Computed values

| Compound | Symmetry | Case | Theory | Remark | Result | experiment |
|---|---|---|---|---|---|---|
| monoclinic Ga2O3 | - | pair made of a Ca atom occupying a Ga lattice site and a Fe atom occupying a Ga lattice site, charge -1, spin 5/2, on the Ga site with 6 O at a mean 2.00 Å and the Ga site with 6 O at a mean 2.00 Å, about C1 symmetry, nucleus: Fe with 6 O at 1.88 to 2.13 Å, part of the defect and with the most spin | PBEsol on HSE06 geometries | - | local spin population from Voronoi analysis 4.024 electrons | - |
| bare TiSi2 (001) substrate (C54 phase) | - | O atom (bonded to C and Ti, and to Ti of the surface; one of 2 alike) of intact adsorbed Ti(OiPr)4, coverage 0.64 per nm² | r2SCAN+rVV10 | the thin slab distorts; the surface is metastable, as it has a lower form | d_O-C 1.45 Å; d_O-Ti 2.11 Å; adsorbate–substrate bond distance d(O–Ti) 1.95 Å; z coordinate relative to the highest non-hydrogen atom of the slab without adsorbate 2.1 Å | - |
| clean (110)-oriented InP surface | - | surface In atom (bonded to 2 P, and to N of the adsorbate; 0.7 Å below the adsorbate-free surface's top heavy atom) beside reacted NF3 (split into N (on In and P), 2 × F (on P) and F (on In)), coverage 0.68 per nm² | r2SCAN on r2SCAN+rVV10 geometries | other products may be lower | Bader effective charge of indium in the ground state 1.11 e; Bader charge on In in the core-hole state, including the charge of the hole 1.26 e | - |
| amorphous InGaO_x (In/Ga = 3/1) | - | O atom (bonded to 3 In at 2.05 to 2.22 Å), defect-free, quenched sample 8 | r2SCAN with semicore states | such values missed their lab check; a learned potential made the glass | ¹⁷O QCC (C_Q) 4.96 MHz | - |
| pseudomorphic Si0.5Ge0.5 on Si(001) | - | Ge atom (bonded to 3 Si at 2.40 to 2.55 Å; 2.1 Å from the defect's centre; 7.7 Å into the Si0.5Ge0.5 from the other interface) at a Si vacancy (charge 0; 7.7 Å into the Si0.5Ge0.5 from the interface) in a stack | PBEsol ΔSCF on HSE06 geometries | atoms' shifts narrowly missed their lab check; one small model of the interface | defect-induced shift in the Ge 2p binding energy of the same atom -0.21 eV; Ge 2p initial-state shift referenced to the same atom without the defect 0.02 eV; contribution of final-state screening to the germanium 2p XPS shift compared with the same atom without the defect -0.23 eV | - |
| a Ga dangling bond (backed by three N) with Ge in place of the Ga near the interface of HfO2 on GaN(0001) | - | 0.7 Å into the GaN from interface 1, the Ga face, (0001), of GaN against HfO2 | HISS | one site in one model; a hybrid's energy for a metal is a doubtful reference; not checked against measurements | passivation reaction energy (negative if exothermic) exchanging atoms with Ge and α-Ga (Fermi level at mid-gap of GaN) 1.35 eV | - |
| tin oxide SnO | P4/nmm, No. 129 | litharge structure | rev-vdW-DF2 | - | a 3.844 Å; unit-cell parameter c 4.871 Å | a = 3.799, c = 4.841 Å (tetragonal, PbO type, X-ray powder diffraction) |
| combined attack of H3PO4(aq) and H3O⁺(aq) that cleaves the Si–N bond in silicon nitride modeled as the cluster Si(NH2)3-NH2 | - | 3 further explicit waters, etchant at 1 mol/L, its parts already together, associative path | PBE0-D3(BJ)/SMD//B3LYP-D4 | this method missed its lab check | ΔG(INT1, adduct) at 25 °C relative to separated reactants -69.4 kJ mol⁻¹; G(INT2, adduct) − G(separated reactants) at 25 °C -71.8 kJ mol⁻¹; free energy at 25 °C of the second activated complex (4 hydrogen transfers) relative to the sum of the individual reactant free energies -58.5 kJ mol⁻¹ | - |
| amorphous In-Zn oxide (In:Zn = 1:3) | - | O atom (bonded to 1 In and 2 Zn; to 1 In and 3 Zn without the defect; 2.67 Å from the defect) at interstitial H (charge +1; as a hydroxyl; nearest metals Zn at 2.4 Å, Zn at 2.4 Å, Zn at 2.5 Å, Zn at 2.5 Å and In at 3.0 Å) | LAK on r2SCAN geometries | such values missed their lab check; a learned potential made the glass; includes a lasting rearrangement of the glass; the sign means little, as η is near 1 | ¹⁷O QCC (C_Q) -3.32 MHz | - |
| W on Ga's site near the interface of amorphous Al2O3 on β-Ga2O3(-201) | - | 0.3 Å into the β-Ga2O3 from interface 1 | TASK | one site in one model | (+3/+2) trap energy level above the β-Ga2O3 valence band (ET − EV) 2.01 eV; (+2/+1) trap energy level above the β-Ga2O3 valence band (ET − EV) 3.02 eV | - |
| product complex of the vapor-phase ligand redistribution InCl3 + SiF4 → InCl2F + SiClF3 | - | singlet | r2SCAN-D4//ωB97X-D3(BJ) | not checked against measurements | ΔH(298 K) relative to separated reactants 73.2 kJ mol⁻¹ | - |
| clean hexagonal La2O3(0001) after uptake of 3.3 HBr/nm² | - | removal of one surface atom as H2O(g), 1.20 nm² cell | HSE06//r2SCAN+rVV10 | not checked against measurements; a rebuilt layer, which a real surface needn't reach; an upper bound | energy of removal at the most favourable site found, using surface ligands where any are needed 2.46 eV | - |